{"compound": "ZrF4 (β polymorph), (100) surface", "system": "ligand transfer F* + CH3OH → OCH3* + HF, which hands OCH3 to a top Zr atom (originally bonded to 6 F), 1.54 nm² cell", "method": "RPBE//r²SCAN+rVV10", "remark": "r2SCAN+rVV10 missed its lab check on barriers; the saddle may be that of another motion", "forward activation barrier starting from the adsorbed reactant [eV]": 0.99, "apparent activation barrier relative to the separated reactants [eV]": 0.47, "reverse activation energy from the adsorbed products [eV]": 0.02, "overall barrier including desorption (largest rise from any state to a later one) [eV]": 0.99}
{"compound": "amorphous In-Ga-Zn-O (In:Ga:Zn = 3:2:1)", "system": "O atom (bonded to 2 In and 1 Ga at 1.88 to 2.26 Å), defect-free, quenched sample 5", "method": "LAK on r²SCAN geometries", "remark": "such values missed their lab check; a learned potential made the glass", "¹⁷O quadrupole coupling constant (C_Q) [MHz]": 4.23}
{"compound": "AlH(CH3)2* → Al(CH3)2* + H* on Ni-precovered Al/Ni-terminated NiAl(110) (22.4 Ni/nm²)", "system": "0.94 nm² cell", "method": "harmonic transition-state theory on RPBE//rev-vdW-DF2", "log10 γ at 300 °C, γ = reaction probability per gas-surface collision": 0.0}
{"compound": "HCl adsorbed on (110)-oriented, Al/Rh-terminated RhAl after prior adsorption of 7.9 P atoms per nm²", "system": "1.01 nm² cell", "method": "RPBE//rev-vdW-DF2", "remark": "the same calculation in rev-vdW-DF2 missed its lab check on clean surfaces; the layer has a lower arrangement that the search missed; the search may have missed a lower arrangement of the layer", "E_ads (negative if bound) [eV]": 0.06}
{"compound": "Mo-site-doped 2H-MoSe2 (P63/mmc) with an atomic ratio Fe/(Mo + Fe) of 4.17% (6.7×10²⁰ cm⁻³)", "system": "bulk layered crystal, periodic array of neutral dopants, at the undoped r2SCAN+rVV10 lattice, site symmetry mm2, no spin-orbit coupling", "method": "TASK on r²SCAN+rVV10 geometries", "remark": "not checked against measurements; another form is close in energy, and other methods may prefer it", "theoretical average energy of the next-to-lowest majority-spin dopant-induced band in the gap, from the valence band edge [eV]": 0.50, "theoretical bottom of the second-lowest majority-spin impurity band in the gap above the valence band edge [eV]": 0.42, "theoretical top of the second-lowest majority-spin impurity band in the gap above the valence band edge [eV]": 0.57, "filling of the second-lowest majority-spin impurity band in the gap [%]": 0.0, "fraction on the iron atom of the second-lowest majority-spin impurity band in the gap [%]": 23, "site-projected weight on the neighbors of Fe (second in-gap impurity band from the bottom, majority spin) [%]": 40}
{"compound": "(0001)-oriented β-Si3N4 with 6.0 NH2 and 6.0 NH surface species per nm²", "system": "loss peak (mostly the scissor of NH2 bonded to Si) in the infrared difference spectrum (after less before, reacting groups only, field normal to the surface, 20 cm-1 line width) of the step N-H* + RuCp2 → N-Ru(C5H5)* + CpH, 1.5 nm² cell", "method": "r²SCAN+rVV10", "remark": "such values missed their lab check in r2SCAN+rVV10; the product may have lower forms", "harmonic frequency ω [cm^-1]": 1532}
{"compound": "4H-SiC", "space_group": "P63mc", "system": "Tc on Si's site, 4H polytype, charge -1, on the Si site with 4 C at 1.89 to 1.90 Å, atom: C with 3 Si at 1.86 Å and 1 Tc at 2.02 Å, 2.0 Å from the defect", "method": "HSE06 ΔSCF on r²SCAN geometries", "remark": "such values missed their lab check", "C 1s core-level shift relative to the same site in the perfect crystal [eV]": -0.88, "C 1s core-level shift with respect to the site-averaged pristine bulk value [eV]": -0.86}
{"compound": "Ge (germanium)", "space_group": "Fd-3m", "system": "ordered alloy with Zn substituting for 1 of 16 Ge atoms, neutral Ge15Zn cell of symmetry F-43m, in tension along [111], other stresses relaxed", "method": "DFT-PBEsol", "tensile stress (true) at 15% extension [GPa]": 12.0, "tensile stress (true) at 17.5% extension [GPa]": 12.8, "tensile stress (true) at 18.8% extension [GPa]": 13.0, "tensile stress (true) at 20% extension [GPa]": 12.9, "tensile stress (true) at 22.5% extension [GPa]": 12.8, "tensile stress (true) at 25% extension [GPa]": 12.7}
{"compound": "alpha-quartz SiO2", "space_group": "P3221", "system": "Ag on Si's site, net spin 2 μB at charge +1 and 1 μB at charge 0", "method": "DFT-HSE06", "remark": "the same atoms are lower as another defect", "(+/0) level relative to the valence band maximum [eV]": 0.64, "(+/0) level's depth below the conduction band minimum [eV]": 7.19}
{"compound": "Si2H6(ads) → SiH3SiH2(ads) + H(ads) on Mo(321) at an I precoverage of 6.3 nm⁻²", "system": "1.11 nm² cell", "method": "RPBE//rev-vdW-DF2", "remark": "the layer rearranges into a higher form than its reference, and a lower one may exist; an adsorbate has partly split; an adsorbed state may be short-lived; it may split as it lands; the saddle is mainly another motion than the bond's breaking", "barrier height from the adsorbed reactant to the transition state [eV]": 0.18}
{"compound": "H_i defect in amorphous In-Ti oxide, cation ratio In:Ti = 5:1", "system": "mean over samples", "method": "HSE06 (relaxed in HSE06) + transition-state theory with r²SCAN prefactors", "remark": "a learned potential made the glass; the activation energy is too high, to judge by measurements on In-Ga-Zn oxides", "activation energy of the defect diffusion coefficient, charge +1, 100–400 °C [eV]": 1.29}
{"compound": "hexagonal Ru", "space_group": "P6_3/mmc, hexagonal", "system": "Al-F pair (Al on Ru's site and F off-centre on a vacant Ru site), 96-site supercell, 3.60 Å apart, on lattice sites 4.27 Å apart, sharing 3 host neighbours, F beside 3 Ru", "method": "DFT-r2SCAN", "remark": "this method missed its lab check on indium's pairs in Cu and Ag; may include binding to the vacancy beside F; the interaction reaches far, so further shells and periodic images may matter", "binding energy of the complex (positive if association is favoured) [eV]": -0.098}